Calculations on an O atom (bonded to 1 In, 1 Ga and 2 Zn; 3.28 Å from the defect) at an O vacancy holding two H (charge +2; as one H on metal and a hydroxyl; the missing O was bonded to 2 In and 1 Ga; nearest metals Ga at 1.8 Å, In at 2.1 Å, In at 3.0 Å, Ga at 3.7 Å and Ga at 3.7 Å) in InGaZnO<sub>4</sub> in the amorphous state with HSE06 on r²SCAN geometries (remark: such values missed their lab check; a learned potential made the glass) yield a nuclear quadrupole coupling constant C_Q of ¹⁷O of 3.68 MHz.